Computed values

According to r²SCAN, La2PtAl6Si4 (space group R-3m) has a Fermi-level DOS including spin-orbit effects of 0.25 per eV per atom and a cohesion energy calculated with SO coupling of 4.68 eV atom⁻¹. According to r²SCAN, Ag4Au5Ga (space group P-1) has a Fermi-level DOS including spin-orbit effects of 0.28 per eV per atom. At the r²SCAN level, Sc4IrPd3 (space group P4/mmm) shows a Fermi-level DOS including spin-orbit effects of 0.55 per eV per atom. At the r²SCAN level, SrIrGa2 (space group Pmmn) shows a Fermi-level DOS including spin-orbit effects of 0.48 per eV per atom. According to r²SCAN, SrPt3Au2 (space group P6/mmm) has a Fermi-level DOS including spin-orbit effects of 0.56 per eV per atom. At the r²SCAN level, Ca3In2Sn4 (space group C2/m) shows a Fermi-level DOS including spin-orbit effects of 0.18 per eV per atom. At the r²SCAN level, CuSn2 (space group I4/mcm) shows a Fermi-level DOS including spin-orbit effects of 0.38 per eV per atom. According to r²SCAN, Ti5Sn2C3 (space group R-3m) has a Fermi-level DOS including spin-orbit effects of 0.33 per eV per atom.